We ran DFT (PBEsol) on w-AlN with mutually compensating cation and nitrogen vacancies (2.08% and 2.08% of the respective sublattices) (unstrained Al₄₇N₄₇ supercell) and found that its lattice constant a is 3.125 Å and its lattice constant c is 4.988 Å.

We ran r2SCAN meta-GGA on wurtzite GaN with Be on 12.5% of the cation sites and Ti on 12.5% of the cation sites (stress-free, one quasi-random Ga36Be6Ti6N48 cell) (remark: not checked against measurements) and found that its lattice constant a is 3.161 Å and its lattice constant c is 5.098 Å.

We ran DFT-LDA on the planar-constrained layered hexagonal phase of GaN with scandium occupying entire c-axis columns at a cation fraction of 16.7% (unstrained Ga₄₀Sc₈N₄₈ supercell) and found that its lattice constant a is 3.354 Å and its lattice constant c is 4.554 Å.

When a rutile TiO₂/GeO₂ (110) superlattice (1 and 1 cation planes in turn, stress-free, space group Pmmm, the ideal rutile cell's axes a ≤ b) is calculated with r²SCAN+rVV10 (remark: not checked against measurements), the lattice constant a is 4.511 Å, the lattice constant b is 4.511 Å, the lattice constant c is 2.903 Å and the volume per formula unit is 29.53 Å³.

When AlN in the NaCl (B1) structure containing 4.17% erbium on the metal sites (no applied stress, one SQS realization with cell contents Al₄₆Er₂N₄₈) is calculated with r2SCAN meta-GGA (remark: not checked against measurements), the lattice constant a is 4.087 Å.

We ran HSE06 hybrid DFT on wurtzite BeO with Zn on 8.33% of the cation sites (stress-free, one quasi-random Be44Zn4O48 cell) (remark: not checked against measurements) and found that its lattice constant a is 2.735 Å and its lattice constant c is 4.430 Å.

When wurtzite Al0.75Sc0.25N with B on 8.33% of the cation sites ((0001) film at -2% biaxial strain, one quasi-random Al32Sc12B4N48 cell) is calculated with r2SCAN meta-GGA (remark: not checked against measurements), the lattice constant a is 3.146 Å and the lattice constant c is 5.061 Å.

When layered hexagonal (held flat) AlN with Sc on 37.5% of the cation sites (stress-free, one quasi-random Al30Sc18N48 cell) is calculated with DFT (PBEsol), the lattice constant a is 3.453 Å and the lattice constant c is 4.278 Å.

We ran r2SCAN meta-GGA on zinc blende Al₀.₇₅Sc₀.₂₅N doped with 12.5% La on the cation sites (no applied stress, one SQS realization with cell contents Al₃₀Sc₁₂La₆N₄₈) (remark: not checked against measurements) and found that its lattice constant a is 4.636 Å.

We ran r²SCAN+rVV10 on Al₀.₇₅Sc₀.₂₅N in the NaCl (B1) structure containing 2.08% indium on the metal sites (no applied stress, one SQS realization with cell contents Al₃₅Sc₁₂InN₄₈) (remark: not checked against measurements) and found that its lattice constant a is 4.185 Å.

When tetragonal Nb₅Ge₃ is calculated with r2SCAN meta-GGA, the lattice constant a is 10.189 Å and the lattice constant c is 5.136 Å. In the lab, it shows a = 10.146, c = 5.136 Å (W5Si3 type).

When NaCl-type MgO ((001) film at 0% biaxial strain, space group Fm-3m, pseudocubic axes a ≤ b) is calculated with DFT (PBEsol) (remark: not checked against measurements), the lattice constant a is 4.211 Å, the lattice constant b is 4.211 Å, the lattice constant c is 4.211 Å and the volume per formula unit is 18.66 Å³.

When B2 AgZn is calculated with r2SCAN meta-GGA, the lattice constant a is 3.141 Å. Measurements on AgZn (Pm-3m) find a = 3.16 Å (β', B2, medium-temperature phase).

We ran DFT (PBEsol) on AlN (wurtzite), Gd content 25% of cation sites (no applied stress, one SQS realization with cell contents Al₃₆Gd₁₂N₄₈) (remark: not checked against measurements) and found that its lattice constant a is 3.293 Å and its lattice constant c is 5.158 Å.

We ran DFT (PBEsol) on Y,Ta-codoped polar orthorhombic Hf₀.₅Zr₀.₅O₂ (Pca2₁) with 6.25% Y and 6.25% Ta on the cation sites ((001) film, 0% epitaxial strain, one Hf₁₄Zr₁₄Y₂Ta₂O₆₄ SQS supercell) (remark: not checked against measurements) and found that its lattice constant a is 5.247 Å, its lattice constant b is 5.044 Å and its lattice constant c is 5.066 Å.

We ran DFT (PBEsol) on lutetium-doped HfO₂ in the polar Pca2_1 phase, Lu on 12.5% of cation sites with compensating V_O on 3.12% of O sites (no applied stress, one SQS realization with cell contents Hf₂₈Lu₄O₆₂) (remark: not checked against measurements) and found that its lattice constant a is 5.228 Å, its lattice constant b is 5.045 Å and its lattice constant c is 5.092 Å.